[DFT-HSE06] rutile (TiO₂), Pdᵢ center (remark: a lower state may be missing; less sure for a partly filled d or f shell; a charge may not be stable; the host's gap is unsure; this method missed its lab check): trap level E_t − E_v (1+/0) = 2.92 eV, trap depth E_c − E_t (1+/0) = 0.49 eV